Simulation summary

orthorhombic KO(010)/cubic NaBr(100) interface by r2SCAN+rVV10 with HSE06 band edges -> barrier height for holes going from the film to the substrate 2.83 eV, barrier height for electrons going from the substrate to the film 1.73 eV
orthorhombic MgB7(011)/trigonal SiO2(10-10) interface by r2SCAN+rVV10 with HSE06 band edges -> barrier height for holes going from the film to the substrate 4.03 eV, barrier height for electrons going from the substrate to the film -1.68 eV
P63mc CdS(10-10) on I41/amd HfSiO4(100) by r2SCAN+rVV10 with HSE06 band edges -> barrier height for holes going from the film to the substrate 3.05 eV, barrier height for electrons going from the substrate to the film -2.05 eV
β-TeO3(0001)/trigonal AlPO4(0001) interface by r2SCAN+rVV10 with HSE06 band edges -> barrier height for holes going from the film to the substrate 0.617 eV, barrier height for electrons going from the substrate to the film -4.08 eV
P42/mnm GeO2(110) on P42/ncm AuBr(001), fit 2 by r2SCAN+rVV10 with HSE06 band edges -> barrier height for holes going from the film to the substrate -3.28 eV, barrier height for electrons going from the substrate to the film -2.03 eV
orthorhombic Cs2P3(111)/cubic CaO(100) interface, coincidence cell 2 by r2SCAN+rVV10 with HSE06 band edges -> barrier height for holes going from the film to the substrate 2.32 eV, barrier height for electrons going from the substrate to the film -1.60 eV
marcasite-type OsSb2(010)/rhombohedral CuInO2(01-12) interface by r2SCAN+rVV10 with HSE06 band edges -> barrier height for holes going from the film to the substrate 0.525 eV, barrier height for electrons going from the substrate to the film -0.277 eV
zinc-blende BeTe(111)B/hexagonal SrIn2P2(0001) interface by r2SCAN+rVV10 with HSE06 band edges -> barrier height for holes going from the film to the substrate -0.771 eV, barrier height for electrons going from the substrate to the film 0.610 eV